crystal & space group & system & method & result \\
\hline
TiCu₇Al₅ & C2 & point defect V_Al (q = 0) (next to 6 Al, 7 Cu and 1 Ti), supercell of 26 atoms & HISS & density of states within about 0.4 eV of the Fermi level 0.305 states/eV per atom \\
Cu₃In₂ & P3̄m1 & - & vdW-DF2 & density of states within about 0.4 eV of the Fermi level 0.225 states/eV per atom \\
Fe₃O₄ & Cmcm & point defect C_O (site 2 of 3), 1 out of 24 & r2SCAN & density of states within about 0.4 eV of the Fermi level 0.301 states/eV per atom; spin polarisation near the Fermi level 0.96 %; net spin moment of the cell 1.753 μB; largest spin moment on one atom 3.937 μB \\
AuZn & P2₁3 & point defect Hᵢ (q = 0), supercell of 32 atoms & HSE06 & density of states within about 0.4 eV of the Fermi level 0.176 states/eV per atom \\
BaSrCaTcO6 & I-4 & - & LDA & density of states within about 0.4 eV of the Fermi level 0.522 states/eV per atom \\
Ta₃Mo₃C₄ & P4mm & point defect V_Mo (q = 0) (site 1 of 3), supercell of 40 atoms & optPBE-vdW & density of states within about 0.4 eV of the Fermi level 0.514 states/eV per atom \\
ZrV₄Mo & F4̄3m & - & vdW-DF3-opt2 & density of states within about 0.4 eV of the Fermi level 1.308 states/eV per atom \\
Pt3Ag3Te8 & R-3m & P substituting for Te (next to 1 Ag and 3 Pt), 1 in 16 & PBEsol & density of states within about 0.4 eV of the Fermi level 0.515 states/eV per atom \\
Mo₄Co₃ & Cmmm & point defect Co_Mo (q = 0) (14-fold site), supercell of 28 atoms & PBEsol & density of states within about 0.4 eV of the Fermi level 1.171 states/eV per atom; spin polarisation near the Fermi level -0.44 %; net spin moment of the cell 0.490 μB; largest spin moment on one atom 0.227 μB \\
Y2IrRh & Fm-3m & Au substituting for Ir, 1 in 8 & HSE06 & density of states within about 0.4 eV of the Fermi level 0.351 states/eV per atom \\
Nd₂Al₂SiGe₃ & P3m1 & - & PBEsol & density of states within about 0.4 eV of the Fermi level 1.623 states/eV per atom; spin polarisation near the Fermi level 83.36 %; largest spin moment on one atom 3.293 μB; energy of mixing from NdAlSi2 and NdAlGe2 in the P-3m1 structure -5.441 meV/atom \\
Ba₂Au₄Zn₃Ga & P4̄m2 & - & HSE06 & density of states within about 0.4 eV of the Fermi level 0.397 states/eV per atom \\
NiCoRuSi₂ & Pmma & - & PBEsol & density of states within about 0.4 eV of the Fermi level 0.603 states/eV per atom \\
NbV₃N₅ & Cm & - & TASK & density of states within about 0.4 eV of the Fermi level 0.389 states/eV per atom \\
CuMn₂S₄ & Fd3̄m & - & PBEsol & density of states within about 0.4 eV of the Fermi level 0.468 states/eV per atom; spin polarisation near the Fermi level -56.69 %; shear modulus (Hill average) 46.11 GPa; Young's modulus (Hill average) 122.0 GPa; elastic constant C11 174.7 GPa; elastic constant C12 84.22 GPa \\
Sr2CaIr & Pnma & neutral Ca vacancy, 32-atom cell & HSE03 & density of states within about 0.4 eV of the Fermi level 0.430 states/eV per atom \\
Hf₃Pt₂NiAl₃ & P6̄2m & - & r2SCAN & density of states within about 0.4 eV of the Fermi level 0.323 states/eV per atom; shear modulus (Hill average) 85.74 GPa; Young's modulus (Hill average) 220.2 GPa; elastic constant C11 278.7 GPa; elastic constant C12 101.9 GPa; elastic constant C13 135.5 GPa \\
Ti2N & P-3m1 & neutral Ti interstitial, 27-atom cell & r²SCAN-L & density of states within about 0.4 eV of the Fermi level 0.752 states/eV per atom \\
Hf3Ti2Se8Te2 & Cm & - & rev-vdW-DF2 & density of states within about 0.4 eV of the Fermi level 0.292 states/eV per atom \\
Mn4CrSe8 & R-3m & Ge substituting for Mn (site 1 of 2), 1 in 8 & PBEsol & density of states within about 0.4 eV of the Fermi level 0.515 states/eV per atom; spin polarisation near the Fermi level -22.20 %; net spin moment of the cell 27.65 μB; largest spin moment on one atom 3.905 μB \\
AgZnBi & C2/m & - & AM05 & density of states within about 0.4 eV of the Fermi level 0.269 states/eV per atom \\
HfNb₃WC₅ & R3m & - & HSE06 & density of states within about 0.4 eV of the Fermi level 0.254 states/eV per atom \\
La₃Pt₃Bi₄ & I4̄3d & point defect Hf_La, 16.7% Hf doping & LDA (VWN) & density of states within about 0.4 eV of the Fermi level 0.722 states/eV per atom \\
Sr₂Zn₇In & P4̄m2 & point defect V_Sr (q = 0), supercell of 30 atoms & r²SCAN+D4 & density of states within about 0.4 eV of the Fermi level 0.452 states/eV per atom \\